| Crystal | Space group | Functional | Remark | Result |
|---|---|---|---|---|
| triclinic GdIn17As6TeSe35 | #1 | r2SCAN+rVV10 | the magnetic order is undecided | largest atom-resolved magnetic moment 6.98 Bohr magnetons; saturation magnetization 0.05 T; ferromagnetic stabilization energy relative to the lowest competing magnetic order 0.0 meV per magnetic atom |
| orthorhombic Cr4AlB5 | #63 | r2SCAN meta-GGA | - | largest atom-resolved magnetic moment 1.45 Bohr magnetons; saturation magnetization 0.00 T; magnitude of the spin polarization at the Fermi level 0.00 %; ferromagnetic stabilization energy relative to the lowest competing magnetic order -10 meV per magnetic atom |
| W12FeAl | Cmmm | r2SCAN meta-GGA | - | largest atom-resolved magnetic moment 2.54 Bohr magnetons; saturation magnetization 0.00 T; magnitude of the spin polarization at the Fermi level 0.00 %; ferromagnetic stabilization energy relative to the lowest competing magnetic order -97 meV per magnetic atom |
| orthorhombic Lu7Pd6 | #25 | r2SCAN+rVV10 | the magnetic order is undecided | largest atom-resolved magnetic moment 0.20 Bohr magnetons; saturation magnetization 0.00 T; magnitude of the spin polarization at the Fermi level 0.00 %; ferromagnetic stabilization energy relative to the lowest competing magnetic order -1 meV per magnetic atom |
| Zr6Pb3C4 | R3m | r2SCAN meta-GGA | the magnetic order is undecided | largest atom-resolved magnetic moment 0.07 Bohr magnetons; saturation magnetization 0.02 T; magnitude of the spin polarization at the Fermi level 23 % |
| tetragonal Zr30Ag5In12Ga | #97 | GGA-PBEsol | the magnetic order is undecided | largest atom-resolved magnetic moment 0.21 Bohr magnetons; saturation magnetization 0.09 T; magnitude of the spin polarization at the Fermi level 15 %; ferromagnetic stabilization energy relative to the lowest competing magnetic order 1 meV per magnetic atom |
| monoclinic LiGdMg2(BF4)8 | #12 | r2SCAN+rVV10 | the magnetic order is undecided | largest atom-resolved magnetic moment 6.84 Bohr magnetons; saturation magnetization 0.16 T; ferromagnetic stabilization energy relative to the lowest competing magnetic order 0.0 meV per magnetic atom |
| CaFe2Sb2(PO4)6 | R-3 | r2SCAN+U | - | largest atom-resolved magnetic moment 4.05 Bohr magnetons; saturation magnetization 0.00 T; ferromagnetic stabilization energy relative to the lowest competing magnetic order -1 meV per magnetic atom |
| cubic FeNiSn | #216 | r2SCAN meta-GGA | - | largest atom-resolved magnetic moment 3.32 Bohr magnetons; saturation magnetization 0.91 T; magnitude of the spin polarization at the Fermi level 24 %; ferromagnetic stabilization energy relative to the lowest competing magnetic order 26 meV per magnetic atom |
| tetragonal Y4V3SiO16 | #115 | r2SCAN+U | the magnetic order is undecided | largest atom-resolved magnetic moment 0.18 Bohr magnetons; saturation magnetization 0.04 T; ferromagnetic stabilization energy relative to the lowest competing magnetic order 0.0 meV per magnetic atom |
| monoclinic Mn7Al2Bi6 | #12 | r2SCAN meta-GGA | - | largest atom-resolved magnetic moment 4.03 Bohr magnetons; saturation magnetization 0.91 T; magnitude of the spin polarization at the Fermi level 5 %; ferromagnetic stabilization energy relative to the lowest competing magnetic order 19 meV per magnetic atom |
| rhombohedral HfMn2 | #166 | r2SCAN meta-GGA | - | largest atom-resolved magnetic moment 2.87 Bohr magnetons; saturation magnetization 0.54 T; magnitude of the spin polarization at the Fermi level 33 %; ferromagnetic stabilization energy relative to the lowest competing magnetic order -109 meV per magnetic atom |
| tulameenite (FePt2Cu) | - | r2SCAN meta-GGA | - | largest atom-resolved magnetic moment 3.50 Bohr magnetons; saturation magnetization 0.00 T; magnitude of the spin polarization at the Fermi level 0.00 %; ferromagnetic stabilization energy relative to the lowest competing magnetic order -141 meV per magnetic atom |
| monoclinic BaSr2Mn2O6(SeO3) | #4 | r2SCAN meta-GGA | - | largest atom-resolved magnetic moment 2.40 Bohr magnetons; saturation magnetization 0.00 T; ferromagnetic stabilization energy relative to the lowest competing magnetic order -149 meV per magnetic atom |
| rhombohedral NiPt3 | #166 | r2SCAN meta-GGA | the magnetic order is undecided | largest atom-resolved magnetic moment 1.12 Bohr magnetons; saturation magnetization 0.34 T; magnitude of the spin polarization at the Fermi level 19 %; ferromagnetic stabilization energy relative to the lowest competing magnetic order 2 meV per magnetic atom |
| orthorhombic YZn | #63 | r2SCAN meta-GGA | the magnetic order is undecided | largest atom-resolved magnetic moment 0.14 Bohr magnetons; saturation magnetization 0.09 T; magnitude of the spin polarization at the Fermi level 30 % |